Sc3Si2N3O4 (space group I-4m2), at 5 GPa by r2SCAN meta-GGA => a-axis length 3.475 Å, lattice parameter c 18.47 Å, density ρ 4.424 g/cm^3, nearest-neighbor distance averaged over all atoms 1.903 Å, minimum first-shell coordination distance d_min of Sc 2.032 Å, longest Sc bond length in the first coordination shell 2.683 Å
zirconium(IV) carbide (ZrC) (space group Fm-3m), lattice parameters set to TaC values by DFT (PBE) => polycrystalline transverse sound velocity 5.417 km/s, θD^el 801.3 K; vs experimental value: unstrained ZrC (NaCl type, Fm-3m): Debye temperature 690 K (from elastic constants)
rubidium tetrafluoroaluminate (RbAlF4) (space group Pmmn) by DFT (PBE) => E_form -3.33 eV per atom
hexagonal GST147 (space group P-3m1), under biaxial strain of +2% in the (0001) plane by rVV10 => volume 33.7 A^3/atom
Cu5In3O4 (space group Cm), at 1.5 gigapascals by SCAN (remark: doubtful) => N(E) within ~0.4 eV of EF 0.187 states/eV per atom
Ba2FeNbO6 (space group P4/mmm), -3% biaxial strain in the (110) plane by PBE+U (remark: not the ground state) => net spin moment 0.49 μB per atom
ZrSi6C7 (space group I-4m2) by DFT (PBE) => average electron effective mass 1.51 m_0
AlGa5N6 (space group Cm) by PET-OMAD-S (machine-learned potential) (remark: without LO-TO splitting) => highest phonon wavenumber at q = 0 (without LO–TO splitting) 718 cm⁻¹
Sn2Mo (space group P6_222) by DFT (PBEsol) => softest optical mode frequency at q = 0 (negative if unstable) 85.00 cm⁻¹
SnMgSe2 (space group P4/mmm) by DFT (PBE) => N(E) within ~0.2 eV of EF 0.086 states/eV per atom, shear modulus (VRH average) 30.07 GPa, E_Hill 75.77 GPa, stiffness matrix element C11 91.08 GPa, stiffness matrix element C12 48.39 GPa, stiffness matrix element C13 19.22 GPa
rock-salt cadmium(II) telluride (space group Fm-3m) by rVV10 => N(E) within ~0.2 eV of EF 0.475 states/eV per atom, average Fermi velocity 5.302 10⁵ m/s, shear modulus (VRH average) 18.88 GPa, E_Hill 50.04 GPa, ν_VRH 0.325, polycrystalline longitudinal elastic wave velocity vl 3.268 km/s; vs experimental value: CdTe (F-43m): shear modulus 14.2 GPa; CdTe (zincblende, F-43m): Young's modulus 37 GPa, Poisson's ratio 0.41, longitudinal speed of sound 3.35 km/s
SbB3N4 (space group Pmm2) by DFT-LDA => N(E) within ~0.2 eV of EF 0.213 states/eV per atom
AlFeBi2O6 (space group R3), +2% strain applied along the [0001] axis by PW91 => net spin moment 0.50 μB per atom
Ta3VO10 (space group Pm), +1.2% biaxial strain in the (001) plane by AM05 => calculated energy band gap 1.45 eV
Ti2ZrHfN4 (space group C2/m) by SevenNet-l3i5 (machine-learned potential) => shear modulus (VRH average) 124.0 GPa, E_Hill 319.0 GPa, ν_VRH 0.287, polycrystalline longitudinal elastic wave velocity vl 7.164 km/s, polycrystalline transverse sound velocity 3.918 km/s, θD^el 587.8 K
MgKP (space group P4/nmm), under biaxial strain of -4.5% in the (110) plane by DFT (PBEsol) => volume 22.8 A^3/atom